Cu(Me-amd) adsorbed on Al-terminated θ-CuAl2(001), Me-amd: N,N'-dimethylacetamidinate
functional: rev-vdW-DF2
remark: some starts fell apart, so it may be short-lived
change in zero-point vibrational energy (ZPVE) upon adsorption: 0.1 eV
net Bader charge of the adsorbate: -1.28 e
ΔWF on adsorption, 1.46 nm² per adsorbate: -0.71 eV
upper end of the adsorbate's harmonic vibrational spectrum: 3083 cm^-1

host In-O bond close to the interface of an amorphous Al$_2$O$_3$ film on amorphous InGaZnO$_4$, 2.0 Å into the amorphous InGaZnO4 from interface 1, total charge 0, reaction: In-O + NH3 → In-NH2 + H-O
functional: r2SCAN+rVV10 + transition-state theory with a kT/h prefactor
remark: one path at one site in one model; the bonds that change differ from those named; an end point may not be fully relaxed; more than one step, with one saddle converged; not checked against measurements
base-10 logarithm of the zero-point-corrected forward rate in s⁻¹ at 125 °C: 2.2
base-10 logarithm of the zero-point-corrected forward rate in s⁻¹ at 400 °C: 6.8

gas-phase reaction Zn(vinyl)2 → ZnH(vinyl) + C2H2
functional: ωB97M-V//PBE0-D3(BJ)
remark: not checked against measurements
single-step barrier height in enthalpy at 298 K: 234.0 kJ/mol
single-step Gibbs free energy barrier at 298 K and 1 bar: 236 kJ/mol
single-step Gibbs free energy barrier at 500 K and 1 bar: 237 kJ/mol
single-step Gibbs free energy barrier at 700 K and 1 bar: 237 kJ/mol

amorphous InGaZnO_x (In/Ga/Zn molar ratio 2/1/1), In atom (bonded to 6 O; 3.37 Å from the defect) at an O vacancy holding two H (charge 0; as two H on metals; the missing O was bonded to 2 In and 2 Zn; nearest metals Zn at 2.0 Å, In at 2.1 Å, In at 2.2 Å, Zn at 2.5 Å and Zn at 3.4 Å)
functional: HSE06 on r2SCAN geometries
remark: such values missed their lab check, which had only other elements; a learned potential made the glass
¹¹⁵In quadrupolar coupling constant C_Q: 204 MHz

extra H atom at an interstitial site in an Ru(0001)/a-HfO$_2$/Ru(0001) sandwich, 1.1 Å from the electrode's outer plane at interface 1, 10.5×10¹³ per cm²
functional: GGA-PBEsol
remark: one site in one model; not checked against measurements
formation energy with E$_F$ at the electrode Fermi level, relative to H$_2$ molecules: -0.68 eV

H-elimination step cyclo[CCH(O)CH$_2$CHCHCH]* → cyclo[CCH(O)CHCHCHCH]* + H* on an Ru(10$\bar{1}$1) slab
functional: harmonic transition-state theory on r2SCAN+rVV10//rev-vdW-DF2
remark: the same calculation in rev-vdW-DF2 missed its lab check on barriers
log10 k$_{fwd}$ (s⁻¹) at 200 °C: 10.4
log10 k$_{fwd}$ (s⁻¹) at 300 °C: 10.8
log10 k$_{fwd}$ (s⁻¹) at 400 °C: 11.2
log10 of the reverse reaction rate per site in s⁻¹ at unit coverages and 300 °C: 4.6

amorphous Al$_2$O$_3$ surface bearing 7.2 OH groups per nm², reaction O-[C4H12NSi]* + MoO2Br2 → O-MoOBr2(O[C4H12NSi])* at a full inhibitor layer of bis(dimethylamino)dimethylsilane (bound by SiMe2(NMe2)2 + H* → SiC4H12N* + C2H7N; 1.8 per nm²), 1.11 nm² cell
functional: optB88-vdW//r2SCAN+rVV10
remark: not checked against measurements; one patch of a glass that a learned potential made; the slab has a lower form
final-state energy with products adsorbed, relative to reactants at infinite separation: -0.84 eV

interstitial F at the (011) twin boundary in C54 TiSi$_2$, most stable site, one solute atom per 1.13 nm², with a the shortest axis and c the longest
functional: r²SCAN
distance from the F solute to the nearest Si atom: 1.81 Å
distance from the F solute to the nearest Ti atom: 2.02 Å
Bader partial charge of the F impurity atom: -0.95 e
V$_{Vor}$(F solute): 11.4 Å³

amorphous InGaZnO4 (cooled at 3 K/ps), Ga atom (with a share of the trapped electrons; neighbours O at 1.84, 1.93 and 2.00 Å; nearest metal Zn at 2.55 Å; 1.54 Å from the defect) at an O vacancy (charge 0; the missing O was bonded to 2 Ga and 2 Zn; nearest metals Ga at 1.5 Å, Zn at 1.8 Å, Zn at 1.9 Å, Ga at 2.4 Å and Zn at 3.5 Å)
functional: HSE06 ΔSCF on r2SCAN geometries
remark: not checked against measurements; a learned potential made the glass
E$_B$(Ga 2p) − ⟨E$_B$(Ga 2p, defect-free film)⟩: -0.33 eV

aqueous oxidation of the Si-Si bond of Si(GeH3)(SiH3)(OH)-SiH3 (a cluster model of SiGe) by HO2⁻, 3 further explicit waters, etchant at 1 mol/L, multistep oxidation
functional: ωB97M-V/C-PCM//B3LYP-D4
remark: this method missed its lab check; the change with temperature is unreliable
decadic logarithm of the Eyring–Polanyi rate per bond in s⁻¹ at 80 °C with etchant at 1 mol dm⁻³: 8.7

an O vacancy holding two H in amorphous Ga-Zn oxide (Ga:Zn = 1:1), mean over sites
functional: HISS
remark: a learned potential made the glass; not checked against measurements
min. hopping barrier (single hop), H moving among metals, charge state 0: 1.12 eV
lowest single-step barrier for H$_2$ formation from two metal-bound H atoms in charge state 0: 1.61 eV
lowest single-step barrier from two metal-bound H atoms to one metal-bound H and a hydroxyl in charge state 0: 1.75 eV

CH$_3$CH$_2$C(O)CHCHCHCH* dissociation to CH$_3$CHC(O)CHCHCHCH* + H* at the (111) surface of iridium
functional: r2SCAN+rVV10//rev-vdW-DF2
remark: the same calculation in rev-vdW-DF2 missed its lab check
E$_{TS}$ − E$_{IS}$, with the adsorbed reactant as initial state: 0.39 eV

the gas-phase oxidative addition MoCp2 + CH3OH → MoH(CH3O)Cp2
functional: ωB97M-V//ωB97X-D3(BJ)
Eckart tunneling coefficient of the highest-lying TS along the singlet reaction path at 100 °C: 3.8
Eckart tunneling coefficient of the highest-lying TS along the singlet reaction path at 200 °C: 2.2
Eckart tunneling coefficient of the highest-lying TS along the singlet reaction path at 300 °C: 1.7
Eckart tunneling coefficient of the highest-lying TS along the singlet reaction path at 400 °C: 1.4

EI fragmentation of gaseous Ru(O$_2$CH) to Ru⁺ (Ru(O$_2$CH) + e⁻ → Ru⁺ + O$_2$CH + 2e⁻)
functional: PBE0-D3(BJ)//ωB97X-D3(BJ)
remark: not checked against measurements; an atom's spin-orbit lowering may be too small
0 K thermochemical limit for the reaction: 10.87 eV

Mo [Im-3m], step along [0-11] (that of faces tilted towards (100)) on the (211) surface, unreconstructed, one layer high, from the vicinal (833) surface with terraces 9.9 Å wide
functional: LDA on rescaled PBEsol geometries
remark: such dipoles came out smaller than the few measured ones
electric dipole moment of one repeat length of step (positive for work function change ΔΦ < 0): 0.141 D

wurtzite ZnO(0001) with a bridging hydroxyl coverage of 5.6 OH/nm², reaction OH* + MeSO3H → O3SMe* + H2O (surface group's replacement), 1.08 nm² cell
functional: r2SCAN+rVV10
remark: not checked against measurements; no saddle was found; the polar slab has an unscreened field; the product isn't quite the equation's
E$_{act}$, measured from the start of the reaction coordinate: 0.00 eV
ΔE‡_overall, largest rise from any state to a subsequent one, desorption step included: 1.23 eV

diamond cubic silicon, $\mathrm{Mo_{i}}$ defect, charge +1, spin 1/2, about C3v symmetry, nucleus: Si with 4 Si at 2.34 to 2.39 Å and 1 Mo at 2.49 Å, 2.49 Å from the atom with the most spin
functional: DD-PBE0 on HSE06 geometries
remark: sensitive to the k-mesh
atomic spin population (Voronoi partitioning): 0.014 electrons

rutile-phase TiO$_2$ containing 4 In and 4 Sb in place of Ti atoms per 8 formula units, lowest arrangement found, stress-free, space group P-421m, the ideal rutile cell's axes a ≤ b
functional: PBEsol on r2SCAN+rVV10 geometries
remark: not checked against measurements
site-averaged aa component of the O Born effective charge tensor: -2.06 e
⟨Z*$_{bb}$⟩ of O: -2.06 e
average c-axis Born charge of oxygen: -2.21 e

adsorbed SnCl$_4$ on clean RuAl(110), coverage 1.00 per nm², intact
functional: r2SCAN+rVV10
remark: this method missed its lab check; partly dissociated, with a bond stretched by over 18%; at best metastable, as a reacted form is lower in r2SCAN+rVV10
adsorbate binding energy E$_b$ (more negative = stronger binding): -3.87 eV

β-Si3N4(0001) with 6.0 NH2 and 6.0 NH per nm², reaction N-SiH2Cl* + NH3 → N-SiH2(NH2)* + HCl (co-reactant's ligand exchange; following N-H* + SiH2Cl2 → N-SiH2Cl* + HCl; the grafted Si is bonded to one NH of the surface), 1.50 nm² cell
functional: HSE06-D3(BJ)//r2SCAN+rVV10
remark: r2SCAN+rVV10 missed its lab check on barriers
activation energy from the adsorbed state: 0.51 eV
transition state energy with respect to the isolated reactants: 0.20 eV
reverse barrier from an intermediate: 0.30 eV
ΔE‡_overall, largest rise from any state to a subsequent one, desorption step included: 0.95 eV

low-cristobalite SiO$_2$(101) (single-silanol coverage: 4.9 nm⁻²), band of the Si-O stretch of O bonded to Hf and Si (mixed with the motion of the slab's own bonds; one mode per cell) at the reacting site after the step O-H* + Hf(MeCp)2Me(OMe) → O-Hf(MeCp)2(OMe)* + CH4, 1.6 nm² cell
functional: GGA-PBEsol
remark: such values missed their lab check in r2SCAN+rVV10; the product may have lower forms
harm. freq.: 1009 cm^-1

gaseous Ge(OEt)2⁻, doublet, anion of: diethoxogermanium
functional: ωB97X-D3(BJ)
zero point energy (ZPE): 3.786 eV

bare tungsten(110), reaction HfCp(NMe2)3 → Hf(C5H5)(NMe2)2* + NMe2* (HfCp(NMe2)3 = (cyclopentadienyl)tris(dimethylamido)hafnium) at a full inhibitor layer of methanethiol (bound by MeSH → CH3S* + ½ H2; 8.1 per nm²), less one molecule per cell,, 1.48 nm² cell, gas at 10 Pa
functional: transition-state theory on rev-vdW-DF2//r2SCAN+rVV10
remark: not checked against measurements; from a constrained structure, not a true saddle; its electronic state is in doubt; the final products' energy is unknown; the reference layer relaxed to a lower form; with estimated vibrations
log10(r$_{net}$ / s⁻¹) per site at 150 °C, competing reactions neglected: -59.5
log10(r$_{net}$ / s⁻¹) per site at 250 °C, competing reactions neglected: -49.5
log10(r$_{net}$ / s⁻¹) per site at 350 °C, competing reactions neglected: -42.7

MeCHO adsorbed on hydroxylated monoclinic ZrO2(-111), with 4.5 bridging OH per nm², coverage 0.75 per nm², intact
functional: r2SCAN+rVV10
remark: a bond of the surface opens
minimum O-Zr distance between adsorbate O and surface Zr: 2.06 Å
minimum C-O distance between adsorbate C and surface O: 1.49 Å
largest adsorption-induced change in C-O bond length: 0.153 Å
largest adsorption-induced change in C-H bond length: -0.017 Å
largest change in d(C–C) from the free to the adsorbed molecule: 0.017 Å

a free-standing (111) film of 5 cation layers cut from polar orthorhombic (Pca21) Hf0.5Zr0.5O2, polar axis c, Hf and Zr in alternate planes, with 3 H2O taken up on each face per 45 Å² cell
functional: LDA on r2SCAN+rVV10 geometries
remark: not checked against measurements; sensitive to the arrangement of H
electron potential energy in vacuum outside the positive polar surface minus that outside the negative one: -1.64 eV

Ni adatom on a MnP-type NiSi(010) surface terminated by both Ni and Si atoms, ideal cut
functional: RPBE
remark: not checked against measurements; its lowest form is Si vacancy plus Si on Ni's site plus 2 × Ni adatom; this ideal face wouldn't be stable in equilibrium
ΔE$_f$^eff vs. stoichiometric bulk at 300 °C: 0.10 eV

a 5-atom Pt cluster on bare GaN(10-10), unreacted with the surface
functional: rev-vdW-DF2
remark: the same calculation in r2SCAN+rVV10 missed its lab check; a larger cell may hold a lower, longer shape
energy of the heaped or upright form less the flat-lying form: 0.16 eV

intermediate in the aqueous cleavage of the Si-O bond of Si(OH)3-OCH3 (a cluster model of deposited SiO2) by OH⁻, 3 further explicit waters, etchant at 1 mol/L, associative path; at this point: adduct
functional: B3LYP-D4/C-PCM
distance between the central Si and the leaving O: 1.800 Å

reaction CN* → C* + N* on Si-terminated hexagonal MoSi2(10-11)
functional: harmonic transition-state theory on r2SCAN+rVV10//rev-vdW-DF2
remark: the same calculation in rev-vdW-DF2 missed its lab check on barriers; a much lower path may exist
log10 of the reverse reaction rate per site in s⁻¹ at unit coverages and 300 °C: -4.6

hydrolysis of the Ge-H bond of Ge(SiH$_3$)$_2$(OH)-H (SiGe cluster model) in water, 3 further explicit waters, in pure water, direct path with no adduct
functional: ωB97M-V/SMD//B3LYP-D4
remark: this method missed its lab check; the change with temperature is unreliable; ωB97M-V's barriers for Ge and SiGe are far above those from measured etch rates
free energy of activation ΔG$_{act}$ (80 °C, max. rise from reactants or any prior minimum): 175.2 kJ/mol
lg(k/s⁻¹) per bond from Eyring theory in pure H2O at 80 °C: -13.0
free energy of activation ΔG$_{act}$ (160 °C, max. rise from reactants or any prior minimum): 189.0 kJ/mol
lg(k/s⁻¹) per bond from Eyring theory in pure H2O at 160 °C: -9.8

bare monoclinic HfO2(001), etch step SF6(g) → 2 F (each on 2 Hf) + SF4 (on 1 O) (SF6 breaking its S-F bond), 1.06 nm² cell
functional: HSE06-D3(BJ)//r2SCAN+rVV10
remark: not checked against measurements; the surface is metastable, as it has a lower form
pre-reaction adsorption energy, negative for a bound state: -0.34 eV
ΔE$_{rxn}$ (separated reactants → product): -3.54 eV

orthorhombic Hf$_{0.5}$Zr$_{0.5}$O$_2$(100) slab supported on non-crystalline Al$_2$O$_3$, O atom (bonded to 3 Al at 1.76 to 1.98 Å; 2.6 Å from the defect's centre; 2.0 Å into the amorphous Al2O3 from the interface) at interstitial H (charge +1; 1.5 Å into the amorphous Al2O3 from the interface) in a stack
functional: r2SCAN ΔSCF on HSE06 geometries
remark: atoms' shifts narrowly missed their lab check; one small model of the interface; the alloy is an ordered stand-in; includes this model's interface dipole
core-level O 1s binding-energy shift (relative to the mean line inside the orthorhombic Hf0.5Zr0.5O2 without the defect): 0.62 eV